Computed values

We ran HSE06 on neutral Va(Al) in AlTi3C in Cmcm (30-site supercell, all Δμ = 0 relative to the elemental phases) (remark: doubtful: it includes the strain energy of another functional's geometry) and found that its formation energy E_f is 3.1 eV.